Relaxed structures from a DFT study of an adlayer of acac on Rh(100)

They can include metastable forms and reference structures, such as a clean host or a free molecule. Learned potentials proposed many of the starting structures, and made any amorphous part.

A slab (C5H7O2Rh80), relaxed in rev-vdW-DF2 with the first 48 atoms held:
94
Lattice="10.7803 0 0 0 10.7803 0 0 0 27.5" pbc="T T F"
Rh 0 0 6
Rh 2.695 0 6
Rh 5.39 0 6
Rh 8.085 0 6
Rh 0 2.695 6
Rh 2.695 2.695 6
Rh 5.39 2.695 6
Rh 8.085 2.695 6
Rh 0 5.39 6
Rh 2.695 5.39 6
Rh 5.39 5.39 6
Rh 8.085 5.39 6
Rh 0 8.085 6
Rh 2.695 8.085 6
Rh 5.39 8.085 6
Rh 8.085 8.085 6
Rh 1.347 1.347 7.906
Rh 4.043 1.347 7.906
Rh 6.738 1.347 7.906
Rh 9.433 1.347 7.906
Rh 1.347 4.043 7.906
Rh 4.043 4.043 7.906
Rh 6.738 4.043 7.906
Rh 9.433 4.043 7.906
Rh 1.347 6.738 7.906
Rh 4.043 6.738 7.906
Rh 6.738 6.738 7.906
Rh 9.433 6.738 7.906
Rh 1.347 9.433 7.906
Rh 4.043 9.433 7.906
Rh 6.738 9.433 7.906
Rh 9.433 9.433 7.906
Rh 0 0 9.811
Rh 2.695 0 9.811
Rh 5.39 0 9.811
Rh 8.085 0 9.811
Rh 0 2.695 9.811
Rh 2.695 2.695 9.811
Rh 5.39 2.695 9.811
Rh 8.085 2.695 9.811
Rh 0 5.39 9.811
Rh 2.695 5.39 9.811
Rh 5.39 5.39 9.811
Rh 8.085 5.39 9.811
Rh 0 8.085 9.811
Rh 2.695 8.085 9.811
Rh 5.39 8.085 9.811
Rh 8.085 8.085 9.811
Rh 1.352 1.347 11.72
Rh 4.042 1.347 11.725
Rh 6.737 1.347 11.722
Rh 9.439 1.347 11.716
Rh 1.35 4.04 11.722
Rh 6.737 4.047 11.738
Rh 4.051 4.055 11.74
Rh 9.424 4.059 11.744
Rh 1.339 6.738 11.72
Rh 4.033 6.738 11.728
Rh 6.73 6.738 11.743
Rh 1.35 9.436 11.722
Rh 4.051 9.421 11.74
Rh 6.737 9.428 11.738
Rh 9.424 9.416 11.744
Rh 9.407 6.738 11.767
Rh 0.008 0.004 13.549
Rh 5.387 0.018 13.547
Rh 8.097 0.023 13.544
Rh 0.008 2.691 13.549
Rh 5.387 2.678 13.547
Rh 8.097 2.672 13.544
Rh 2.68 5.388 13.546
Rh 2.68 8.087 13.546
Rh 2.696 0 13.552
Rh 2.696 2.695 13.552
Rh 0.027 5.387 13.553
Rh 5.376 5.36 13.643
Rh 8.111 5.358 13.635
Rh 0.027 8.089 13.553
Rh 5.376 8.115 13.644
Rh 8.111 8.117 13.635
O 7.506 5.344 15.549
C 5.504 6.738 15.541
O 7.506 8.131 15.549
C 6.188 5.437 15.651
C 6.189 8.039 15.651
H 4.496 6.738 15.966
H 5.858 3.376 16.179
H 5.86 10.1 16.181
H 4.454 4.441 16.518
C 5.55 4.378 16.524
H 4.455 9.036 16.518
C 5.551 9.098 16.526
H 5.916 4.502 17.559
H 5.916 8.971 17.56

A slab (C5H7O2Rh80), relaxed in rev-vdW-DF2 with the first 48 atoms held:
94
Lattice="10.7803 0 0 0 10.7803 0 0 0 27.5" pbc="T T F"
Rh 0 0 6
Rh 2.695 0 6
Rh 5.39 0 6
Rh 8.085 0 6
Rh 0 2.695 6
Rh 2.695 2.695 6
Rh 5.39 2.695 6
Rh 8.085 2.695 6
Rh 0 5.39 6
Rh 2.695 5.39 6
Rh 5.39 5.39 6
Rh 8.085 5.39 6
Rh 0 8.085 6
Rh 2.695 8.085 6
Rh 5.39 8.085 6
Rh 8.085 8.085 6
Rh 1.347 1.347 7.906
Rh 4.043 1.347 7.906
Rh 6.738 1.347 7.906
Rh 9.433 1.347 7.906
Rh 1.347 4.043 7.906
Rh 4.043 4.043 7.906
Rh 6.738 4.043 7.906
Rh 9.433 4.043 7.906
Rh 1.347 6.738 7.906
Rh 4.043 6.738 7.906
Rh 6.738 6.738 7.906
Rh 9.433 6.738 7.906
Rh 1.347 9.433 7.906
Rh 4.043 9.433 7.906
Rh 6.738 9.433 7.906
Rh 9.433 9.433 7.906
Rh 0 0 9.811
Rh 2.695 0 9.811
Rh 5.39 0 9.811
Rh 8.085 0 9.811
Rh 0 2.695 9.811
Rh 2.695 2.695 9.811
Rh 5.39 2.695 9.811
Rh 8.085 2.695 9.811
Rh 0 5.39 9.811
Rh 2.695 5.39 9.811
Rh 5.39 5.39 9.811
Rh 8.085 5.39 9.811
Rh 0 8.085 9.811
Rh 2.695 8.085 9.811
Rh 5.39 8.085 9.811
Rh 8.085 8.085 9.811
Rh 6.733 1.349 11.721
Rh 9.426 1.341 11.717
Rh 4.039 1.363 11.74
Rh 1.351 4.04 11.747
Rh 6.739 4.043 11.724
Rh 9.453 4.029 11.747
Rh 1.345 6.746 11.724
Rh 4.038 6.738 11.728
Rh 6.742 6.739 11.721
Rh 9.447 6.713 11.745
Rh 1.345 9.44 11.717
Rh 6.73 9.429 11.716
Rh 9.427 9.427 11.715
Rh 4.028 9.461 11.739
Rh 1.352 1.353 11.752
Rh 4.023 4.035 11.753
Rh 5.402 0.002 13.549
Rh 8.072 2.684 13.549
Rh 5.414 5.4 13.545
Rh 2.698 8.113 13.536
Rh 10.773 8.089 13.537
Rh 8.068 10.774 13.542
Rh 10.741 10.751 13.542
Rh 5.407 2.697 13.555
Rh 10.728 2.668 13.648
Rh 8.077 5.388 13.552
Rh 10.741 5.394 13.627
Rh 2.772 5.471 13.59
Rh 5.395 8.092 13.55
Rh 8.084 8.088 13.551
Rh 2.695 10.727 13.616
Rh 2.725 2.83 13.761
O 2.261 1.247 15.198
O 1.432 5.14 15.154
C 1.827 3.859 15.474
C 1.004 1.526 15.594
C 0.671 2.915 15.618
H 0.361 10.265 15.991
H 10.605 3.251 16.236
C 0.303 0.496 16.432
H 3.678 4.547 16.367
H 10.031 0.761 16.593
C 2.851 3.864 16.601
H 3.257 2.859 16.776
H 0.817 0.449 17.411
H 2.353 4.216 17.523

A slab (C5H7O2Rh80), relaxed in rev-vdW-DF2 with the first 48 atoms held:
94
Lattice="10.7803 0 0 0 10.7803 0 0 0 27.5" pbc="T T F"
Rh 0 0 6
Rh 2.695 0 6
Rh 5.39 0 6
Rh 8.085 0 6
Rh 0 2.695 6
Rh 2.695 2.695 6
Rh 5.39 2.695 6
Rh 8.085 2.695 6
Rh 0 5.39 6
Rh 2.695 5.39 6
Rh 5.39 5.39 6
Rh 8.085 5.39 6
Rh 0 8.085 6
Rh 2.695 8.085 6
Rh 5.39 8.085 6
Rh 8.085 8.085 6
Rh 1.347 1.347 7.906
Rh 4.043 1.347 7.906
Rh 6.738 1.347 7.906
Rh 9.433 1.347 7.906
Rh 1.347 4.043 7.906
Rh 4.043 4.043 7.906
Rh 6.738 4.043 7.906
Rh 9.433 4.043 7.906
Rh 1.347 6.738 7.906
Rh 4.043 6.738 7.906
Rh 6.738 6.738 7.906
Rh 9.433 6.738 7.906
Rh 1.347 9.433 7.906
Rh 4.043 9.433 7.906
Rh 6.738 9.433 7.906
Rh 9.433 9.433 7.906
Rh 0 0 9.811
Rh 2.695 0 9.811
Rh 5.39 0 9.811
Rh 8.085 0 9.811
Rh 0 2.695 9.811
Rh 2.695 2.695 9.811
Rh 5.39 2.695 9.811
Rh 8.085 2.695 9.811
Rh 0 5.39 9.811
Rh 2.695 5.39 9.811
Rh 5.39 5.39 9.811
Rh 8.085 5.39 9.811
Rh 0 8.085 9.811
Rh 2.695 8.085 9.811
Rh 5.39 8.085 9.811
Rh 8.085 8.085 9.811
Rh 1.334 1.342 11.717
Rh 4.038 1.331 11.712
Rh 6.734 1.347 11.726
Rh 1.342 4.039 11.714
Rh 4.037 4.034 11.713
Rh 6.734 4.038 11.748
Rh 1.355 6.743 11.718
Rh 4.059 6.733 11.743
Rh 6.742 6.729 11.735
Rh 9.43 6.726 11.745
Rh 1.353 9.433 11.721
Rh 4.051 9.411 11.736
Rh 6.733 9.423 11.73
Rh 9.428 9.431 11.729
Rh 9.409 1.384 11.754
Rh 9.415 4.069 11.76
Rh 8.081 0.021 13.545
Rh 5.33 2.623 13.541
Rh 2.672 2.681 13.535
Rh 0.045 5.398 13.545
Rh 2.682 5.379 13.54
Rh 0.037 8.101 13.543
Rh 2.7 10.772 13.548
Rh 5.381 10.751 13.547
Rh 0.005 0.004 13.553
Rh 0.013 2.698 13.556
Rh 8.073 2.673 13.637
Rh 5.306 5.309 13.649
Rh 2.708 8.084 13.558
Rh 8.127 8.203 13.589
Rh 8.172 5.443 13.687
Rh 5.454 7.994 13.678
O 7.527 4.162 15.221
O 7.782 6.973 15.185
C 6.244 4.464 15.53
C 6.45 7.087 15.499
C 5.736 5.816 15.664
H 5.593 2.391 15.77
H 4.805 5.895 16.235
C 5.541 3.371 16.299
H 6.648 9.105 16.263
H 4.49 3.614 16.493
C 6.172 8.156 16.543
H 5.092 8.318 16.665
H 6.073 3.22 17.256
H 6.59 7.825 17.511

A slab (C5H7O2Rh80), relaxed in rev-vdW-DF2 with the first 48 atoms held:
94
Lattice="10.7803 0 0 0 10.7803 0 0 0 27.5" pbc="T T F"
Rh 0 0 6
Rh 2.695 0 6
Rh 5.39 0 6
Rh 8.085 0 6
Rh 0 2.695 6
Rh 2.695 2.695 6
Rh 5.39 2.695 6
Rh 8.085 2.695 6
Rh 0 5.39 6
Rh 2.695 5.39 6
Rh 5.39 5.39 6
Rh 8.085 5.39 6
Rh 0 8.085 6
Rh 2.695 8.085 6
Rh 5.39 8.085 6
Rh 8.085 8.085 6
Rh 1.347 1.347 7.906
Rh 4.043 1.347 7.906
Rh 6.738 1.347 7.906
Rh 9.433 1.347 7.906
Rh 1.347 4.043 7.906
Rh 4.043 4.043 7.906
Rh 6.738 4.043 7.906
Rh 9.433 4.043 7.906
Rh 1.347 6.738 7.906
Rh 4.043 6.738 7.906
Rh 6.738 6.738 7.906
Rh 9.433 6.738 7.906
Rh 1.347 9.433 7.906
Rh 4.043 9.433 7.906
Rh 6.738 9.433 7.906
Rh 9.433 9.433 7.906
Rh 0 0 9.811
Rh 2.695 0 9.811
Rh 5.39 0 9.811
Rh 8.085 0 9.811
Rh 0 2.695 9.811
Rh 2.695 2.695 9.811
Rh 5.39 2.695 9.811
Rh 8.085 2.695 9.811
Rh 0 5.39 9.811
Rh 2.695 5.39 9.811
Rh 5.39 5.39 9.811
Rh 8.085 5.39 9.811
Rh 0 8.085 9.811
Rh 2.695 8.085 9.811
Rh 5.39 8.085 9.811
Rh 8.085 8.085 9.811
Rh 4.033 1.342 11.724
Rh 6.748 1.341 11.737
Rh 9.443 1.347 11.734
Rh 6.74 4.045 11.726
Rh 4.031 4.059 11.719
Rh 1.344 6.733 11.721
Rh 6.739 6.744 11.721
Rh 9.435 6.734 11.721
Rh 4.041 6.75 11.722
Rh 1.35 9.439 11.725
Rh 4.059 9.444 11.74
Rh 6.745 9.44 11.739
Rh 9.42 9.443 11.742
Rh 1.364 1.365 11.756
Rh 1.353 4.028 11.755
Rh 9.412 4.017 11.758
Rh 5.361 2.729 13.53
Rh 5.389 5.416 13.541
Rh 8.089 8.057 13.549
Rh 0.015 10.773 13.548
Rh 8.069 2.731 13.626
Rh 10.765 2.697 13.565
Rh 2.689 5.42 13.551
Rh 8.081 5.399 13.553
Rh 10.773 5.397 13.556
Rh 0.007 8.082 13.553
Rh 2.696 8.083 13.551
Rh 5.393 8.078 13.554
Rh 8.122 10.72 13.609
Rh 2.685 10.757 13.551
Rh 5.38 10.773 13.65
Rh 2.68 2.708 13.654
O 7.695 1.274 15.253
C 5.255 1.079 15.532
C 4.798 2.506 15.543
O 3.464 2.652 15.521
C 6.607 0.591 15.631
H 4.508 0.427 16.015
H 5.248 4.524 16.162
H 7.813 9.702 16.3
H 6.605 3.373 16.396
C 5.515 3.492 16.444
H 6.059 9.51 16.603
C 6.89 10.228 16.58
H 5.177 3.327 17.483
H 7.025 10.645 17.595

A slab (C5H7O2Rh80), relaxed in rev-vdW-DF2 with the first 48 atoms held:
94
Lattice="10.7803 0 0 0 10.7803 0 0 0 27.5" pbc="T T F"
Rh 0 0 6
Rh 2.695 0 6
Rh 5.39 0 6
Rh 8.085 0 6
Rh 0 2.695 6
Rh 2.695 2.695 6
Rh 5.39 2.695 6
Rh 8.085 2.695 6
Rh 0 5.39 6
Rh 2.695 5.39 6
Rh 5.39 5.39 6
Rh 8.085 5.39 6
Rh 0 8.085 6
Rh 2.695 8.085 6
Rh 5.39 8.085 6
Rh 8.085 8.085 6
Rh 1.347 1.347 7.906
Rh 4.043 1.347 7.906
Rh 6.738 1.347 7.906
Rh 9.433 1.347 7.906
Rh 1.347 4.043 7.906
Rh 4.043 4.043 7.906
Rh 6.738 4.043 7.906
Rh 9.433 4.043 7.906
Rh 1.347 6.738 7.906
Rh 4.043 6.738 7.906
Rh 6.738 6.738 7.906
Rh 9.433 6.738 7.906
Rh 1.347 9.433 7.906
Rh 4.043 9.433 7.906
Rh 6.738 9.433 7.906
Rh 9.433 9.433 7.906
Rh 0 0 9.811
Rh 2.695 0 9.811
Rh 5.39 0 9.811
Rh 8.085 0 9.811
Rh 0 2.695 9.811
Rh 2.695 2.695 9.811
Rh 5.39 2.695 9.811
Rh 8.085 2.695 9.811
Rh 0 5.39 9.811
Rh 2.695 5.39 9.811
Rh 5.39 5.39 9.811
Rh 8.085 5.39 9.811
Rh 0 8.085 9.811
Rh 2.695 8.085 9.811
Rh 5.39 8.085 9.811
Rh 8.085 8.085 9.811
Rh 4.047 1.344 11.721
Rh 1.342 1.35 11.724
Rh 4.031 4.041 11.723
Rh 6.722 4.032 11.719
Rh 9.438 4.033 11.724
Rh 1.337 4.06 11.74
Rh 1.341 6.745 11.738
Rh 4.037 6.739 11.721
Rh 6.736 6.74 11.726
Rh 9.44 6.747 11.736
Rh 1.338 9.421 11.741
Rh 4.047 9.435 11.721
Rh 9.433 9.443 11.734
Rh 6.752 1.353 11.755
Rh 9.415 1.364 11.756
Rh 6.763 9.412 11.759
Rh 0.007 0.015 13.548
Rh 5.365 5.389 13.541
Rh 8.052 5.361 13.532
Rh 2.723 8.089 13.549
Rh 2.698 0.007 13.553
Rh 0.024 2.685 13.55
Rh 2.697 2.696 13.551
Rh 5.36 2.689 13.551
Rh 0.009 5.381 13.649
Rh 2.704 5.393 13.554
Rh 0.06 8.123 13.607
Rh 5.382 8.081 13.553
Rh 8.051 8.068 13.627
Rh 5.384 10.773 13.556
Rh 8.083 10.764 13.565
Rh 8.073 2.68 13.654
O 9.515 7.69 15.253
O 8.132 3.462 15.522
C 8.281 4.797 15.545
C 9.709 5.251 15.533
C 10.2 6.601 15.629
H 10.361 4.503 16.013
H 6.267 5.246 16.177
H 1.099 7.8 16.283
C 7.301 5.515 16.45
H 7.418 6.605 16.398
H 1.277 6.047 16.601
C 0.566 6.884 16.573
H 7.474 5.18 17.489
H 0.153 7.029 17.587

A slab (C10H14O4Rh80), relaxed in rev-vdW-DF2 with the first 48 atoms held:
108
Lattice="10.7803 0 0 0 10.7803 0 0 0 27.5" pbc="T T F"
Rh 0 0 6
Rh 2.695 0 6
Rh 5.39 0 6
Rh 8.085 0 6
Rh 0 2.695 6
Rh 2.695 2.695 6
Rh 5.39 2.695 6
Rh 8.085 2.695 6
Rh 0 5.39 6
Rh 2.695 5.39 6
Rh 5.39 5.39 6
Rh 8.085 5.39 6
Rh 0 8.085 6
Rh 2.695 8.085 6
Rh 5.39 8.085 6
Rh 8.085 8.085 6
Rh 1.347 1.347 7.906
Rh 4.043 1.347 7.906
Rh 6.738 1.347 7.906
Rh 9.433 1.347 7.906
Rh 1.347 4.043 7.906
Rh 4.043 4.043 7.906
Rh 6.738 4.043 7.906
Rh 9.433 4.043 7.906
Rh 1.347 6.738 7.906
Rh 4.043 6.738 7.906
Rh 6.738 6.738 7.906
Rh 9.433 6.738 7.906
Rh 1.347 9.433 7.906
Rh 4.043 9.433 7.906
Rh 6.738 9.433 7.906
Rh 9.433 9.433 7.906
Rh 0 0 9.811
Rh 2.695 0 9.811
Rh 5.39 0 9.811
Rh 8.085 0 9.811
Rh 0 2.695 9.811
Rh 2.695 2.695 9.811
Rh 5.39 2.695 9.811
Rh 8.085 2.695 9.811
Rh 0 5.39 9.811
Rh 2.695 5.39 9.811
Rh 5.39 5.39 9.811
Rh 8.085 5.39 9.811
Rh 0 8.085 9.811
Rh 2.695 8.085 9.811
Rh 5.39 8.085 9.811
Rh 8.085 8.085 9.811
Rh 1.334 1.348 11.729
Rh 6.724 1.347 11.729
Rh 1.351 4.041 11.73
Rh 4.044 4.016 11.749
Rh 6.741 4.042 11.73
Rh 9.434 4.016 11.749
Rh 1.351 6.738 11.709
Rh 4.048 6.738 11.708
Rh 6.741 6.738 11.709
Rh 9.438 6.738 11.708
Rh 1.351 9.434 11.73
Rh 6.741 9.435 11.73
Rh 4.044 9.46 11.75
Rh 4.009 1.347 11.752
Rh 9.399 1.348 11.752
Rh 9.434 9.46 11.75
Rh 0.005 5.411 13.542
Rh 2.707 5.416 13.538
Rh 5.395 5.411 13.542
Rh 8.098 5.416 13.538
Rh 0.005 8.065 13.543
Rh 2.708 8.06 13.539
Rh 5.396 8.065 13.543
Rh 8.097 8.06 13.539
Rh 0.019 2.726 13.631
Rh 2.702 2.727 13.615
Rh 5.409 2.727 13.632
Rh 8.092 2.727 13.614
Rh 0.019 10.75 13.633
Rh 2.701 10.75 13.615
Rh 8.091 10.75 13.616
Rh 5.409 10.751 13.633
C 0.135 1.352 15.539
C 5.525 1.356 15.538
C 0.823 0.055 15.645
C 6.211 0.057 15.644
C 0.821 2.652 15.644
O 2.146 2.739 15.558
C 6.214 2.654 15.644
O 7.539 2.738 15.558
O 2.148 10.75 15.559
O 7.536 10.749 15.558
H 4.505 1.357 15.937
H 9.895 1.351 15.938
H 0.472 4.721 16.128
H 5.868 4.724 16.126
H 0.482 8.767 16.142
H 5.868 8.771 16.145
H 9.851 3.646 16.477
C 0.167 3.722 16.489
H 4.466 3.652 16.478
C 5.562 3.727 16.489
C 0.171 9.767 16.496
H 4.462 9.843 16.48
C 5.557 9.771 16.497
H 9.856 9.839 16.481
H 0.526 3.623 17.53
H 5.922 3.627 17.529
H 0.527 9.876 17.537
H 5.912 9.882 17.538

A slab (C10H14O4Rh80), relaxed in rev-vdW-DF2 with the first 48 atoms held:
108
Lattice="10.7803 0 0 0 10.7803 0 0 0 27.5" pbc="T T F"
Rh 0 0 6
Rh 2.695 0 6
Rh 5.39 0 6
Rh 8.085 0 6
Rh 0 2.695 6
Rh 2.695 2.695 6
Rh 5.39 2.695 6
Rh 8.085 2.695 6
Rh 0 5.39 6
Rh 2.695 5.39 6
Rh 5.39 5.39 6
Rh 8.085 5.39 6
Rh 0 8.085 6
Rh 2.695 8.085 6
Rh 5.39 8.085 6
Rh 8.085 8.085 6
Rh 1.347 1.347 7.906
Rh 4.043 1.347 7.906
Rh 6.738 1.347 7.906
Rh 9.433 1.347 7.906
Rh 1.347 4.043 7.906
Rh 4.043 4.043 7.906
Rh 6.738 4.043 7.906
Rh 9.433 4.043 7.906
Rh 1.347 6.738 7.906
Rh 4.043 6.738 7.906
Rh 6.738 6.738 7.906
Rh 9.433 6.738 7.906
Rh 1.347 9.433 7.906
Rh 4.043 9.433 7.906
Rh 6.738 9.433 7.906
Rh 9.433 9.433 7.906
Rh 0 0 9.811
Rh 2.695 0 9.811
Rh 5.39 0 9.811
Rh 8.085 0 9.811
Rh 0 2.695 9.811
Rh 2.695 2.695 9.811
Rh 5.39 2.695 9.811
Rh 8.085 2.695 9.811
Rh 0 5.39 9.811
Rh 2.695 5.39 9.811
Rh 5.39 5.39 9.811
Rh 8.085 5.39 9.811
Rh 0 8.085 9.811
Rh 2.695 8.085 9.811
Rh 5.39 8.085 9.811
Rh 8.085 8.085 9.811
Rh 1.337 1.331 11.736
Rh 6.753 1.336 11.725
Rh 9.436 1.341 11.728
Rh 4.044 1.351 11.71
Rh 4.046 4.049 11.728
Rh 9.434 4.039 11.71
Rh 1.364 4.054 11.725
Rh 6.727 4.059 11.736
Rh 4.039 6.735 11.732
Rh 9.425 6.742 11.723
Rh 1.331 6.75 11.732
Rh 4.035 9.429 11.723
Rh 6.721 9.42 11.731
Rh 9.429 9.436 11.732
Rh 6.72 6.749 11.769
Rh 1.33 9.421 11.77
Rh 2.72 0.022 13.546
Rh 5.386 0.026 13.532
Rh 0.012 2.718 13.54
Rh 2.702 2.681 13.541
Rh 5.402 2.671 13.54
Rh 8.092 2.709 13.54
Rh 8.11 5.368 13.546
Rh 10.777 5.363 13.533
Rh 0.025 0.028 13.63
Rh 8.083 0.025 13.636
Rh 2.693 5.364 13.637
Rh 5.415 5.361 13.629
Rh 0.005 8.046 13.615
Rh 2.713 8.116 13.627
Rh 5.395 8.124 13.614
Rh 8.103 8.053 13.627
C 2.825 6.767 15.542
C 8.211 9.4 15.54
O 10.209 0.022 15.554
O 4.823 5.367 15.554
C 3.502 5.463 15.647
O 10.225 8.013 15.559
C 3.514 8.066 15.642
C 8.9 8.101 15.641
O 4.839 8.155 15.559
C 8.888 10.705 15.646
H 1.81 6.779 15.949
H 7.196 9.388 15.947
H 8.555 6.026 16.107
H 3.168 10.14 16.109
H 8.544 1.984 16.176
H 3.161 3.402 16.177
H 7.14 7.084 16.439
H 1.755 9.081 16.445
H 7.144 0.911 16.503
C 8.239 0.98 16.517
C 2.856 4.407 16.519
H 1.76 4.475 16.506
C 8.236 7.022 16.47
C 2.852 9.145 16.473
H 8.578 7.116 17.517
H 3.196 9.051 17.519
H 8.596 0.854 17.555
H 3.215 4.533 17.557

A slab (C10H14O4Rh80), relaxed in rev-vdW-DF2 with the first 48 atoms held:
108
Lattice="10.7803 0 0 0 10.7803 0 0 0 27.5" pbc="T T F"
Rh 0 0 6
Rh 2.695 0 6
Rh 5.39 0 6
Rh 8.085 0 6
Rh 0 2.695 6
Rh 2.695 2.695 6
Rh 5.39 2.695 6
Rh 8.085 2.695 6
Rh 0 5.39 6
Rh 2.695 5.39 6
Rh 5.39 5.39 6
Rh 8.085 5.39 6
Rh 0 8.085 6
Rh 2.695 8.085 6
Rh 5.39 8.085 6
Rh 8.085 8.085 6
Rh 1.347 1.347 7.906
Rh 4.043 1.347 7.906
Rh 6.738 1.347 7.906
Rh 9.433 1.347 7.906
Rh 1.347 4.043 7.906
Rh 4.043 4.043 7.906
Rh 6.738 4.043 7.906
Rh 9.433 4.043 7.906
Rh 1.347 6.738 7.906
Rh 4.043 6.738 7.906
Rh 6.738 6.738 7.906
Rh 9.433 6.738 7.906
Rh 1.347 9.433 7.906
Rh 4.043 9.433 7.906
Rh 6.738 9.433 7.906
Rh 9.433 9.433 7.906
Rh 0 0 9.811
Rh 2.695 0 9.811
Rh 5.39 0 9.811
Rh 8.085 0 9.811
Rh 0 2.695 9.811
Rh 2.695 2.695 9.811
Rh 5.39 2.695 9.811
Rh 8.085 2.695 9.811
Rh 0 5.39 9.811
Rh 2.695 5.39 9.811
Rh 5.39 5.39 9.811
Rh 8.085 5.39 9.811
Rh 0 8.085 9.811
Rh 2.695 8.085 9.811
Rh 5.39 8.085 9.811
Rh 8.085 8.085 9.811
Rh 1.333 1.342 11.706
Rh 4.045 1.332 11.696
Rh 6.739 1.348 11.716
Rh 9.41 1.383 11.746
Rh 1.341 4.045 11.723
Rh 6.741 4.032 11.736
Rh 4.029 4.051 11.721
Rh 1.349 6.738 11.728
Rh 6.735 6.729 11.72
Rh 9.422 6.725 11.736
Rh 1.352 9.427 11.729
Rh 4.043 9.4 11.745
Rh 6.737 9.425 11.724
Rh 9.439 9.419 11.739
Rh 9.424 4.079 11.763
Rh 4.032 6.738 11.761
Rh 0.003 0.023 13.545
Rh 2.711 0.017 13.534
Rh 8.084 0.021 13.541
Rh 5.338 2.62 13.537
Rh 0.01 2.684 13.548
Rh 2.682 2.66 13.521
Rh 5.391 10.756 13.54
Rh 8.075 2.674 13.636
Rh 2.711 5.347 13.61
Rh 5.35 5.305 13.623
Rh 0.033 5.367 13.634
Rh 0.041 8.123 13.629
Rh 2.738 8.109 13.625
Rh 8.113 8.198 13.578
Rh 8.136 5.442 13.661
Rh 5.474 7.997 13.668
O 7.519 4.189 15.247
O 7.774 6.995 15.209
C 6.224 4.495 15.518
C 0.169 6.718 15.536
C 6.433 7.115 15.497
O 2.177 5.326 15.563
C 0.853 5.42 15.646
C 5.711 5.848 15.645
C 0.847 8.022 15.641
O 2.17 8.117 15.559
H 5.542 2.423 15.714
H 9.931 6.718 15.934
H 0.502 3.351 16.134
H 4.751 5.928 16.166
H 0.493 10.083 16.16
C 5.483 3.403 16.251
H 6.601 9.14 16.256
H 4.43 3.66 16.415
C 0.194 4.351 16.492
H 9.878 4.42 16.469
C 6.126 8.188 16.53
H 9.876 9.003 16.486
C 0.191 9.079 16.505
H 5.041 8.34 16.627
H 5.982 3.227 17.222
H 0.544 4.454 17.535
H 6.523 7.865 17.511
H 0.546 8.96 17.545

A slab (C10H14O4Rh80), relaxed in rev-vdW-DF2 with the first 48 atoms held:
108
Lattice="10.7803 0 0 0 10.7803 0 0 0 27.5" pbc="T T F"
Rh 0 0 6
Rh 2.695 0 6
Rh 5.39 0 6
Rh 8.085 0 6
Rh 0 2.695 6
Rh 2.695 2.695 6
Rh 5.39 2.695 6
Rh 8.085 2.695 6
Rh 0 5.39 6
Rh 2.695 5.39 6
Rh 5.39 5.39 6
Rh 8.085 5.39 6
Rh 0 8.085 6
Rh 2.695 8.085 6
Rh 5.39 8.085 6
Rh 8.085 8.085 6
Rh 1.347 1.347 7.906
Rh 4.043 1.347 7.906
Rh 6.738 1.347 7.906
Rh 9.433 1.347 7.906
Rh 1.347 4.043 7.906
Rh 4.043 4.043 7.906
Rh 6.738 4.043 7.906
Rh 9.433 4.043 7.906
Rh 1.347 6.738 7.906
Rh 4.043 6.738 7.906
Rh 6.738 6.738 7.906
Rh 9.433 6.738 7.906
Rh 1.347 9.433 7.906
Rh 4.043 9.433 7.906
Rh 6.738 9.433 7.906
Rh 9.433 9.433 7.906
Rh 0 0 9.811
Rh 2.695 0 9.811
Rh 5.39 0 9.811
Rh 8.085 0 9.811
Rh 0 2.695 9.811
Rh 2.695 2.695 9.811
Rh 5.39 2.695 9.811
Rh 8.085 2.695 9.811
Rh 0 5.39 9.811
Rh 2.695 5.39 9.811
Rh 5.39 5.39 9.811
Rh 8.085 5.39 9.811
Rh 0 8.085 9.811
Rh 2.695 8.085 9.811
Rh 5.39 8.085 9.811
Rh 8.085 8.085 9.811
Rh 1.345 1.347 11.73
Rh 6.729 1.347 11.704
Rh 9.431 1.347 11.711
Rh 1.35 4.034 11.726
Rh 4.043 4.038 11.747
Rh 9.433 4.047 11.747
Rh 6.74 4.051 11.727
Rh 1.339 6.738 11.704
Rh 4.041 6.737 11.711
Rh 6.735 6.737 11.73
Rh 1.35 9.441 11.727
Rh 4.042 9.437 11.747
Rh 6.74 9.424 11.726
Rh 9.432 9.428 11.747
Rh 4.014 1.348 11.759
Rh 9.404 6.738 11.759
Rh 5.417 0.017 13.544
Rh 8.081 0.024 13.533
Rh 5.417 2.678 13.544
Rh 8.081 2.671 13.533
Rh 0.027 5.407 13.544
Rh 2.691 5.414 13.533
Rh 0.027 8.068 13.544
Rh 2.691 8.061 13.533
Rh 2.721 2.731 13.629
Rh 10.779 2.72 13.632
Rh 5.389 5.365 13.632
Rh 8.111 5.354 13.63
Rh 5.389 8.11 13.631
Rh 8.111 8.121 13.63
Rh 2.722 10.745 13.629
Rh -0.001 10.755 13.632
C 0.125 1.348 15.541
C 5.515 6.737 15.542
C 0.804 0.044 15.641
C 0.804 2.652 15.642
O 2.125 2.749 15.555
O 7.515 5.338 15.556
C 6.194 5.433 15.643
C 6.193 8.041 15.643
O 7.514 8.138 15.556
O 2.125 10.728 15.555
H 9.895 1.348 15.958
H 4.503 6.736 15.958
H 5.862 3.364 16.142
H 0.462 4.721 16.135
H 0.468 8.755 16.138
H 5.853 10.11 16.137
C 0.145 3.723 16.487
H 9.829 3.669 16.458
H 4.439 4.409 16.451
C 5.536 4.362 16.488
H 4.437 9.06 16.456
C 5.534 9.112 16.488
C 0.145 9.753 16.486
H 9.829 9.803 16.451
H 0.486 3.612 17.533
H 5.869 4.477 17.536
H 5.872 9.001 17.534
H 0.48 9.867 17.533
